* LiScAlBiO6 (R3, No. 146), -1.5% uniaxial strain along [1-100]: SOGGA mean electronic relative permittivity 5.168, long-wavelength refractive index (mean over directions) 2.273
* MgCd4Se5 (I-4m2): DFT (r2SCAN) static dielectric constant 9
* ordered Cd0.5Zn0.5SiP2 (I-4, No. 82): r2SCAN+D3(BJ) mean electron effective mass 0.42 m_e
* niobium sulfide Nb2S (P4/nmm, No. 129), +3% uniaxial strain along [110], other dimensions held: r2SCAN+D3(BJ) density of states within about 0.2 eV of the Fermi level 0.625 states/eV per atom, energy relative to the unstrained cell 14.41 meV/atom, uniaxial stress, positive in tension 8.669 GPa
* Mg4Zn2S4TeSe (Cm): hybrid DFT (HSE06) longitudinal speed of sound in a polycrystal 5.139 km/s, transverse speed of sound in a polycrystal 2.583 km/s, elastic Debye temperature 299.7 K
* intermetallic CaCu2Al (P63/mmc, No. 194): DFT-PBEsol elastic constant C33 75.86 GPa, elastic constant C44 18.32 GPa, Poisson's ratio (Hill average) 0.269, longitudinal speed of sound in a polycrystal 4.892 km/s, transverse speed of sound in a polycrystal 2.750 km/s, elastic Debye temperature 342.9 K
* La2CuSbS5 (Ima2, No. 46): DFT (r2SCAN) volume 22 Å³/atom
* Li3SbS3Te (R3m, No. 160): DFT (r2SCAN) volume 30 Å³/atom
* In2Ga4AlP7 (Imm2), +1% uniaxial strain along [100]: hybrid DFT (HSE06) calculated smallest direct gap 1.972 eV
* gallium aluminum nitride GaAl2N3 (P3m1, No. 156), -2% uniaxial strain along [0001]: MACE-MPA-0 (machine-learned potential) volume 11 Å³/atom
* intermetallic MoPdZn2 (P4/mmm, No. 123): DFT-PBEsol bulk modulus 182 GPa
* intermetallic TiCoAl (I4mm, No. 107), -1.5% uniaxial strain along [001], other dimensions held: r2SCAN+rVV10 resistivity times mean free path, ρλ (in the basal plane) 12.18 10⁻¹⁶ Ω m², resistivity times mean free path, ρλ (along c) 14.15 10⁻¹⁶ Ω m², energy relative to the unstrained cell 2.028 meV/atom, uniaxial stress, positive in tension -3.238 GPa
* barium lanthanum oxide Ba3LaO4 (C2/m, No. 12): SevenNet-0 (machine-learned potential) (remark: without LO-TO splitting) highest zone-center phonon frequency 306 cm-1
* ScTaO4 (I41md): hybrid DFT (HSE06) calculated smallest direct gap 5.103 eV
* W2TiSiC4 (P3m1, No. 156), +2% biaxial strain in the (0001) plane: hybrid DFT (HSE06) (remark: without LO-TO splitting) highest zone-center phonon frequency 707 cm-1
* ordered Hg0.25Zn0.75Se0.25Te0.75 (P3m1, No. 156): PET-OMat-S (machine-learned potential) formation energy -0.4 eV/atom
* calcium zinc phosphide CaZnP (C2/m, No. 12): MS-PBEl mean electron effective mass 0.39 m_e
* La4SnSeS2 (I-4m2, No. 119): DFT-PBEsol formation energy -1.8 eV/atom
* barium yttrium oxide (Fd-3m, No. 227): DFT (r2SCAN) mean electronic relative permittivity 3.651, long-wavelength refractive index (mean over directions) 1.911, birefringence (extraordinary less ordinary index) 0.000
* Mg2ZrS2O2 (Cm, No. 8): optPBE-vdW volume 18 Å³/atom
* barium iridium rhodium phosphide BaIrRhP2 (I-4m2, No. 119): DFT (r2SCAN) density of states within about 0.2 eV of the Fermi level 0.506 states/eV per atom, Drude plasma energy (mean over directions) 4.269 eV, Drude plasma energy (in the basal plane) 4.413 eV, Drude plasma energy (along c) 3.965 eV, resistivity times mean free path, ρλ (mean over directions) 15.07 10⁻¹⁶ Ω m², resistivity times mean free path, ρλ (in the basal plane) 14.22 10⁻¹⁶ Ω m²
* Mg3Hg5S6Se2 (P3m1): DFT-PBEsol lowest optical phonon at the zone centre (negative if imaginary) 14.61 cm⁻¹
* lithium niobium bismuth oxide Li3Nb2BiO9 (P-3m1, No. 164): LAK (remark: doubtful: it includes the strain energy of another functional's geometry) formation energy -2.1 eV/atom
* LuAlO3 (R3c): r2SCAN+D3(BJ)-ATM volume 10 Å³/atom
* YInSSe (R3m, No. 160): MACE-MPA-0 (machine-learned potential) (remark: without LO-TO splitting) highest zone-center phonon frequency 240 cm-1
* Sn2ZrSe5Te (Cm, No. 8): r2SCAN+D3(BJ) density 5.734 g/cm³, mean distance to the nearest neighbour 2.718 Å, lattice constant a 14.24 Å, lattice constant b 3.854 Å, lattice constant c 9.327 Å, β of the conventional cell 105.6 °
* Sr2SiS4 (P21/m, No. 11): DFT (r2SCAN) volume 25 Å³/atom
* Hf3BN (R3m): MACE-MPA-0 (machine-learned potential) shear modulus (Hill average) 63.43 GPa, Young's modulus (Hill average) 164.8 GPa, elastic constant C11 240.5 GPa, elastic constant C12 79.16 GPa, elastic constant C13 84.68 GPa, elastic constant C33 254.8 GPa
* TiNbVW (F-43m), +0.75% biaxial strain in the (001) plane: PBEsol+SOC calculated band gap 0.0 eV
* Hf2SiP3 (P-4m2, No. 115): DFT (r2SCAN) resistivity times mean free path, ρλ (along c) 78.66 10⁻¹⁶ Ω m²
* RbTcF6 (Fm-3m), +2% biaxial strain in the (110) plane: BEEF-vdW volume 27 Å³/atom
* intermetallic Ti3W2 (R-3m, No. 166): DFT (r2SCAN) (remark: without LO-TO splitting) highest zone-center phonon frequency 253 cm-1